Simulation summary

compound & space group & case & theory & result \\
\hline
InScO2 & R-3m & - & LDA & average DOS within approximately ±0.2 eV of the Fermi level 0.257 states/eV per atom; mean carrier speed at the Fermi energy 4.160 10⁵ m/s \\
Y2NBi & P4/nmm & +2% biaxial strain in the (110) plane & PBEsol & average DOS within approximately ±0.2 eV of the Fermi level 0.100 states/eV per atom; E_strained − E_unstrained 9.950 meV/atom; half-trace of the in-plane stress tensor (compression negative) 3.366 GPa \\
ordered Ta0.25Nb0.75N & Cmm2, no. 35 & - & r2SCAN+D3(BJ) & average DOS within approximately ±0.2 eV of the Fermi level 0.062 states/eV per atom \\
MgRhZn & Amm2, no. 38 & (100)-plane biaxial strain: +2% & r2SCAN & average DOS within approximately ±0.2 eV of the Fermi level 0.245 states/eV per atom; E_strained − E_unstrained 8.072 meV/atom; half-trace of the in-plane stress tensor (compression negative) 4.227 GPa \\
MgTiZn & P4/nmm, no. 129 & lattice fixed to that of MgHfZn & r2SCAN & average DOS within approximately ±0.2 eV of the Fermi level 0.679 states/eV per atom \\
HfCuSi2 & P4/nmm, no. 129 & ε_biax = +2.4% in the (001) plane, all other strains zero & r2SCAN & average DOS within approximately ±0.2 eV of the Fermi level 0.396 states/eV per atom; E_strained − E_unstrained 17.83 meV/atom; half-trace of the in-plane stress tensor (compression negative) 7.375 GPa \\
CaYSn2 & P4/mmm & - & PBEsol & average DOS within approximately ±0.2 eV of the Fermi level 0.647 states/eV per atom; mean carrier speed at the Fermi energy 6.037 10⁵ m/s; VRH shear modulus G 26.70 GPa; VRH-averaged elastic modulus E 68.76 GPa; single-crystal elastic constant C11 76.53 GPa; single-crystal elastic constant C12 34.79 GPa \\
AuCoPd2As2 & P-4m2, no. 115 & - & HSE06 & average DOS within approximately ±0.2 eV of the Fermi level 0.361 states/eV per atom; spin polarization P close to the Fermi level 0.42 %; largest atomic spin magnetic moment 2.369 μ_B \\